| formula | system | method | remark | activation barrier from reactants adsorbed at infinite separation [eV] |
|---|---|---|---|---|
| O-assisted conversion of cod* into cyclo[CCH₂CH₂CHCHCH₂CH₂CH]* + OH* on Rh(100) | cod: 1,5-cyclooctadiene | optB88-vdW//rev-vdW-DF2 | the same calculation in rev-vdW-DF2 missed its lab check | 0.93 |
| reaction Ru(acac)2(CO)2* + O* → Ru(acac)2(CO)* + CO2* on Ru(0001) precovered with 7.5 O per nm² | 1.59 nm² cell, acac: acetylacetonate | r2SCAN+rVV10//rev-vdW-DF2 | the same calculation in rev-vdW-DF2 missed its lab check on clean surfaces' barriers; only an estimate, as no saddle converged | 1.93 |